Simulation summary

transition-state theory on rev-vdW-DF2//r²SCAN+rVV10 run on Ru(0001) (clean surface), chlorotrimethylsilane adsorbed, 10 Pa gas pressure, 1.01 nm² cell (remark: this method missed its lab check on desorption) finished: common logarithm of the fraction of sites occupied by the intact molecule at equilibrium at 250 °C, disregarding reactions = -5.8